dissociative electron capture by gaseous IrOF3 to give IrOF2 + F⁻ | PBE0-D3(BJ)//ωB97X-D3(BJ) (remark: not checked against measurements) | thermochemical reaction threshold ΔE(0 K) -0.39 eV
gas-phase dissociative electron attachment e⁻ + GeMe2I2 → GeMe2I + I⁻ | B2GP-PLYP-D3(BJ)//ωB97X-D3(BJ) (remark: not checked against measurements) | thermochemical reaction threshold ΔE(0 K) 0.04 eV
ion-pair production in the gas phase (e + WOS → WS⁺ + O⁻ + e) | ωB97M-V//ωB97X-D3(BJ) (remark: not checked against measurements; a ground state's spin is unsure; spin-contaminated) | thermochemical reaction threshold ΔE(0 K) 13.01 eV
the gas-phase dissociative ionization e⁻ + GaF2(OH) → GaF2 + OH⁺ + 2 e⁻ | CCSD(T)//ωB97X-D3(BJ) (remark: not checked against measurements) | thermochemical reaction threshold ΔE(0 K) 17.28 eV
dissociative ionization of gas-phase IrCl(PF3)2 by electron impact to give Ir(PF3)2⁺ + Cl + 2e⁻ | ωB97M-V//ωB97X-D3(BJ) (remark: not checked against measurements) | thermochemical reaction threshold ΔE(0 K) 11.94 eV
gas-phase dissociative ionization e⁻ + WO2Me → WO2⁺ + CH3 + 2 e⁻ | PBE0-D3(BJ)//ωB97X-D3(BJ) (remark: not checked against measurements) | thermochemical reaction threshold ΔE(0 K) 12.15 eV
dissociative ionization of gas-phase FSO3H by electron impact to give OSFO2⁺ + H + 2e⁻, parent molecule: fluorosulfonic acid | PBE0-D3(BJ)//ωB97X-D3(BJ) (remark: not checked against measurements) | thermochemical reaction threshold ΔE(0 K) 17.28 eV
the gas-phase dissociative ionization e⁻ + HfCp(NH2)3 → Hf(NH2)3⁺ + Cp + 2 e⁻ | ωB97M-V//ωB97X-D3(BJ) (remark: not checked against measurements) | thermochemical reaction threshold ΔE(0 K) 10.17 eV
gas-phase dissociative electron attachment e⁻ + Ni(CO)2(PMe3) → Ni(CO)2⁻ + PMe3 | B2GP-PLYP-D3(BJ)//ωB97X-D3(BJ) (remark: not checked against measurements; the double hybrid and the other functionals disagree; spin-contaminated) | thermochemical reaction threshold ΔE(0 K) 3.23 eV
electron ionization of gaseous NbH with loss of a neutral hydrogen atom to leave Nb⁺ + 2e⁻ | PBE0-D3(BJ)//ωB97X-D3(BJ) (remark: not checked against measurements; an atom's spin-orbit lowering may be too small) | thermochemical reaction threshold ΔE(0 K) 9.42 eV
gas-phase ion-pair formation e⁻ + Ge(vinyl) → Ge⁺ + C2H3⁻ + e⁻ | ωB97M-V//ωB97X-D3(BJ) (remark: not checked against measurements) | thermochemical reaction threshold ΔE(0 K) 9.97 eV
gas-phase dissociative electron attachment e⁻ + 1-C4F8 → CF3CFCFCF2⁻ + F, parent molecule: octafluoro-1-butene | ωB97M-V//ωB97X-D3(BJ) (remark: not checked against measurements) | thermochemical reaction threshold ΔE(0 K) 2.45 eV
dissociative electron attachment to gas-phase SnH(CF3) yielding Sn(CF3)⁻ + H | ωB97M-V//ωB97X-D3(BJ) (remark: not checked against measurements) | thermochemical reaction threshold ΔE(0 K) 0.96 eV
RuF2(CO)⁻ + CO channel of dissociative attachment to RuF2(CO)2 in the gas phase | B2GP-PLYP-D3(BJ)//ωB97X-D3(BJ) (remark: not checked against measurements; a ground state's spin is unsure) | thermochemical reaction threshold ΔE(0 K) -1.52 eV
gas-phase ion-pair formation e⁻ + SiMe2(OSiMe3)2 → SiMe2(OSiMe3)⁺ + OSiMe3⁻ + e⁻, parent molecule: octamethyltrisiloxane | ωB97M-V//ωB97X-D3(BJ) (remark: not checked against measurements) | thermochemical reaction threshold ΔE(0 K) 8.84 eV
gas-phase ion-pair formation e⁻ + GaCl(NEtMe) → Ga(NEtMe)⁺ + Cl⁻ + e⁻ | ωB97M-V//ωB97X-D3(BJ) (remark: not checked against measurements) | thermochemical reaction threshold ΔE(0 K) 6.13 eV